Simulation summary

* YNi<sub>5</sub>Al<sub>7</sub> (Imm2): DFT (r2SCAN) volumetric mass density 5.30 g/cm3, energy relative to the most stable decomposition products 60 meV per atom, cohesive energy (E<sub>coh</sub>) 4.65 eV atom⁻¹, DOS at the Fermi level 0.32 per eV per atom
* CaCu4Sn2 (I4/mcm): DFT (r2SCAN) volumetric mass density 7.08 g/cm3, energy relative to the most stable decomposition products 24 meV per atom, cohesive energy (E<sub>coh</sub>) 3.67 eV atom⁻¹, DOS at the Fermi level 0.28 per eV per atom
* Bi<sub>2</sub>MoO<sub>6</sub> (Cmce): r2SCAN+rVV10 volumetric mass density 8.55 g/cm3, energy relative to the most stable decomposition products 53 meV per atom, cohesive energy (E<sub>coh</sub>) 4.88 eV atom⁻¹ [expt.: Bi2MoO6 (koechlinite, Pca21): density 8.29 g/cm³ (calculated from X-ray cell)]
* W<sub>2</sub>Al (P4<sub>2</sub>/mnm): DFT (r2SCAN) volumetric mass density 14.41 g/cm3, energy relative to the most stable decomposition products 50 meV per atom, cohesive energy (E<sub>coh</sub>) 6.56 eV atom⁻¹, DOS at the Fermi level 0.46 per eV per atom
* triple perovskite Ba<sub>3</sub>CoNb<sub>2</sub>O<sub>9</sub>: DFT (r2SCAN) volumetric mass density 6.48 g/cm3, energy relative to the most stable decomposition products -20 meV per atom, cohesive energy (E<sub>coh</sub>) 6.24 eV atom⁻¹
* Y<sub>3</sub>Rh (Pnma): DFT (r2SCAN) volumetric mass density 5.63 g/cm3, energy relative to the most stable decomposition products -7 meV per atom, cohesive energy (E<sub>coh</sub>) 4.97 eV atom⁻¹, DOS at the Fermi level 0.91 per eV per atom
* LuBi<sub>15</sub>Zr<sub>16</sub>O<sub>56</sub> (R-3m): DFT (r2SCAN) volumetric mass density 7.53 g/cm3, energy relative to the most stable decomposition products 67 meV per atom, cohesive energy (E<sub>coh</sub>) 5.91 eV atom⁻¹
* Mn<sub>3</sub>Pd<sub>5</sub> (Cmmm): DFT (r2SCAN) volumetric mass density 9.75 g/cm3, energy relative to the most stable decomposition products 2 meV per atom, cohesive energy (E<sub>coh</sub>) 4.25 eV atom⁻¹, DOS at the Fermi level 0.29 per eV per atom
* Sr11Sb10 (Immm): DFT (r2SCAN) volumetric mass density 4.98 g/cm3, energy relative to the most stable decomposition products 14 meV per atom, cohesive energy (E<sub>coh</sub>) 3.34 eV atom⁻¹, DOS at the Fermi level 0.09 per eV per atom
* cobaltite (CoAsS): r2SCAN+rVV10 volumetric mass density 6.47 g/cm3, energy relative to the most stable decomposition products -79 meV per atom, cohesive energy (E<sub>coh</sub>) 4.22 eV atom⁻¹ [expt.: density 6.335 g/cm³ (cobaltite, X-ray density)]
* ScPd<sub>4</sub>Au<sub>3</sub> (I4/mmm): DFT (r2SCAN) volumetric mass density 13.54 g/cm3, energy relative to the most stable decomposition products 9 meV per atom, cohesive energy (E<sub>coh</sub>) 4.35 eV atom⁻¹, DOS at the Fermi level 0.26 per eV per atom
* 2H-BaCoO3 (P63/mmc): r2SCAN+rVV10 volumetric mass density 6.32 g/cm3, energy relative to the most stable decomposition products -67 meV per atom, cohesive energy (E<sub>coh</sub>) 5.27 eV atom⁻¹, DOS at the Fermi level 0.49 per eV per atom [expt.: density 6.1 g/cm³ (BaNiO3 type)]
* Hf<sub>4</sub>BN<sub>2</sub> (Cmcm): DFT (r2SCAN) volumetric mass density 13.14 g/cm3, energy relative to the most stable decomposition products 57 meV per atom, cohesive energy (E<sub>coh</sub>) 7.22 eV atom⁻¹, DOS at the Fermi level 0.28 per eV per atom
* In2GeSe (I-42d): DFT (PBEsol) volumetric mass density 5.40 g/cm3, energy relative to the most stable decomposition products 47 meV per atom, DOS at the Fermi level 0.00 per eV per atom
* Sb<sub>4</sub>Se<sub>2</sub>S (R-3m): r2SCAN+D4 volumetric mass density 5.72 g/cm3, energy relative to the most stable decomposition products 32 meV per atom, DOS at the Fermi level 0.02 per eV per atom
* BaSm2S4 (Pnma): r2SCAN+rVV10 volumetric mass density 5.07 g/cm3, energy relative to the most stable decomposition products -40 meV per atom [expt.: density 4.92 g/cm³ (CaFe2O4 type, pycnometry)]
* CuHgSe<sub>2</sub> (I-42d): HSE06+D3 volumetric mass density 7.53 g/cm3, energy relative to the most stable decomposition products 102 meV per atom
* ordered W<sub>0.0625</sub>Mo<sub>1.9375</sub>O<sub>3</sub> (R3): r2SCAN+U volumetric mass density 6.77 g/cm3, energy relative to the most stable decomposition products 10 meV per atom
* Bi2O2S (Pnnm): DFT (r2SCAN) volumetric mass density 8.87 g/cm3, energy relative to the most stable decomposition products -29 meV per atom, cohesive energy (E<sub>coh</sub>) 3.68 eV atom⁻¹
* Ba<sub>7</sub>CdGa<sub>32</sub>O<sub>56</sub> (C2): DFT (r2SCAN) volumetric mass density 4.92 g/cm3, energy relative to the most stable decomposition products 32 meV per atom, cohesive energy (E<sub>coh</sub>) 5.00 eV atom⁻¹
* Ba<sub>4</sub>Cu (Cmce), no spin: DFT (r2SCAN) volumetric mass density 3.68 g/cm3, cohesive energy (E<sub>coh</sub>) 2.37 eV atom⁻¹, DOS at the Fermi level 1.36 per eV per atom
* Cs<sub>2</sub>Zn<sub>3</sub>S<sub>4</sub> (Ibam): DFT (r2SCAN) volumetric mass density 4.22 g/cm3, energy relative to the most stable decomposition products -34 meV per atom, cohesive energy (E<sub>coh</sub>) 3.12 eV atom⁻¹ [expt.: density 4.22 g/cm³ (Cs2Mn3S4 type, directly measured density)]
* MnFeNb<sub>4</sub>O<sub>12</sub> (P2<sub>1</sub>2<sub>1</sub>2): r2SCAN+U volumetric mass density 5.32 g/cm3, energy relative to the most stable decomposition products 1 meV per atom
* RbVN<sub>2</sub> (I-42d): DFT (r2SCAN) volumetric mass density 4.00 g/cm3, energy relative to the most stable decomposition products -195 meV per atom, cohesive energy (E<sub>coh</sub>) 4.69 eV atom⁻¹